Computed values

FeVSbO6 (space group No. 102) by spin-polarised G0W0@r2SCAN -> G0W0 quasiparticle energy of the lowest unoccupied d level measured from EC (r2SCAN start) 0.00 eV
Mn3Nb6O11 (space group P-3m1), start: r²SCAN by spin-polarised G0W0@r2SCAN -> G0W0 quasiparticle energy of the lowest unoccupied d level measured from EC (r2SCAN start) 0.00 eV